Simulation summary

Task: estimate the HSE06 result for a tin dopant on a hafnium site (Sn_{Hf}) in trigonal hafnium diboride (HfB₂) [P3̄m1] (1 out of 18).
Answer: ΔE_sub 7.5 eV

Q: What does optB88-vdW give for a zinc dopant on an aluminum site (Zn_{Al}) in monoclinic Pt₄Pd₃Al [C2/m] (1 out of 4) (remark: doubtful: it includes the strain energy of another functional's geometry)?
A: The ΔE_sub is 1.4 eV.

Q: What does PET-OMat-S (machine-learned potential) give for an arsenic dopant on a nitrogen site (As_{N}) (site 2 of 2) in monoclinic LiCaGaN₂ [P2₁/c] (1 out of 16)?
A: The ΔE_sub is 2.0 eV.

Q: What does HSE06 give for a gallium dopant on an arsenic site (Ga_{As}) in tetragonal La₂Ir₄AsP₃ [P4̄m2] (1 out of 4) (remark: doubtful: it includes the strain energy of another functional's geometry)?
A: The ΔE_sub is 0.4 eV.

Task: estimate the PET-OMat-S (machine-learned potential) result for Si substituting for Al (site 2 of 3) in Ga5Al3As8 [R3m] (1 in 9).
Answer: ΔE_sub 1.3 eV

Task: estimate the SevenNet-0 (machine-learned potential) result for a scandium dopant on a hafnium site (Sc_{Hf}) in tetragonal HfPtNiZn [I4̄m2] (1 out of 8).
Answer: ΔE_sub -0.3 eV

Task: estimate the optPBE-vdW result for Pb substituting for Sn in Sc2Pd2Sn [P4/mbm] (1 in 6) (remark: doubtful: it includes the strain energy of another functional's geometry).
Answer: ΔE_sub 0.5 eV

Q: What does HSE06 give for a lanthanum dopant on an yttrium site (La_{Y}) (next to 7 Pd) in orthorhombic Y₄Pd₃Cu [Pmm2] (1 out of 16)?
A: The ΔE_sub is 0.2 eV.

Task: estimate the HSE06 result for P substituting for Mg in rock-salt MgSe [Fm-3m] (1 in 16) (remark: doubtful: it includes the strain energy of another functional's geometry).
Answer: ΔE_sub 4.8 eV

Task: estimate the PBEsol result for a bismuth dopant on a cadmium site (Bi_{Cd}) (next to 1 S, 1 Se and 2 Te) in orthorhombic Cd₄SSe₂Te [Pma2] (1 out of 16).
Answer: ΔE_sub 1.8 eV

Task: estimate the r²SCAN result for a cadmium dopant on a copper site (Cd_{Cu}) (next to 8 Al and 4 Pt) in tetragonal Pt₃Cu₂Al₃ [P4mm] (1 out of 8).
Answer: ΔE_sub 0.8 eV

Q: What does PBEsol give for a strontium dopant on a barium site (Sr_{Ba}) in tetragonal Ba₂Pd₄CuSn₃ [P4̄m2] (1 out of 8)?
A: The ΔE_sub is -0.1 eV.

Task: estimate the PET-MAD-S 1.6 (machine-learned potential) result for a cadmium dopant on an aluminum site (Cd_{Al}) (site 6 of 10) in trigonal AgAl₅ [P3m1] (1 out of 40).
Answer: ΔE_sub 0.6 eV

Q: What does r²SCAN give for an oxygen dopant on a nitrogen site (O_{N}) in rhombohedral HfZr₂N [R3̄m] (1 out of 7)?
A: The ΔE_sub is -1.7 eV.

Task: estimate the SCAN+rVV10 result for a hafnium dopant on a bismuth site (Hf_{Bi}) in α-bismuth(III) selenide (1 out of 14) (remark: doubtful: it includes the strain energy of another functional's geometry).
Answer: ΔE_sub -2.4 eV

Task: estimate the MACE-MPA-0 (machine-learned potential) result for a germanium dopant on an arsenic site (Ge_{As}) in orthorhombic In₄P₃As [I2₁2₁2₁] (1 out of 4).
Answer: ΔE_sub 0.8 eV